Simulation summary

According to r²SCAN+rVV10, the 193Ir Mössbauer spectrum of KNaIrBr₆ (P312) has an iridium isomer shift referenced to metallic iridium of -1.30 mm/s. According to r2SCAN, the 193Ir Mössbauer spectrum of IrPdSb (P2₁/m) has an iridium isomer shift referenced to metallic iridium of -1.34 mm/s. According to r2SCAN, the 193Ir Mössbauer spectrum of Ti₂IrAl (F4̄3m) has an iridium isomer shift referenced to metallic iridium of 0.73 mm/s and a quadrupole splitting (QS) at the Ir site of 0.00 mm/s. According to r2SCAN, the 193Ir Mössbauer spectrum of Mg₄IrCu₂ (R3̄m) has an iridium isomer shift referenced to metallic iridium of 0.27 mm/s. According to r2SCAN, the 193Ir Mössbauer spectrum of Fe5Co6Ir (Cmmm) has an iridium isomer shift referenced to metallic iridium of 0.78 mm/s. According to r2SCAN, the 193Ir Mössbauer spectrum of CaIrZnGa (C2/m) has an iridium isomer shift referenced to metallic iridium of 0.27 mm/s. According to r2SCAN, the 193Ir Mössbauer spectrum of Y8Ir (P-62m) has an iridium isomer shift referenced to metallic iridium of 2.43 mm/s. According to r2SCAN, the 193Ir Mössbauer spectrum of La₂Rh₄IrB₄ (Fmmm) has an iridium isomer shift referenced to metallic iridium of 0.47 mm/s. According to r2SCAN, the 193Ir Mössbauer spectrum of Li2BiIrO6 (R3) has an iridium isomer shift referenced to metallic iridium of 0.55 mm/s. According to r2SCAN, the 193Ir Mössbauer spectrum of Ir₄InSn₆ (I4̄2m) has an iridium isomer shift referenced to metallic iridium of -0.77 mm/s. At the r2SCAN level, the 193Ir Mössbauer spectrum of BaFeIrO₆ (P312) shows an iridium isomer shift referenced to metallic iridium of 1.15 mm/s. According to r2SCAN, the 193Ir Mössbauer spectrum of RuIrZn₆ (Pmm2) has an iridium isomer shift referenced to metallic iridium of -0.56 mm/s. At the r2SCAN level, the 193Ir Mössbauer spectrum of VNi₆Ir (Amm2) shows an iridium isomer shift referenced to metallic iridium of 1.37 mm/s. At the r2SCAN level, the 193Ir Mössbauer spectrum of WIr (P4/mmm) shows an iridium isomer shift referenced to metallic iridium of 0.77 mm/s. According to r2SCAN, the 193Ir Mössbauer spectrum of SrScIrO₆ (P312) has an iridium isomer shift referenced to metallic iridium of 1.61 mm/s. According to r2SCAN, the 193Ir Mössbauer spectrum of CaIr (P6₃/mmc) has an iridium isomer shift referenced to metallic iridium of 2.94 mm/s.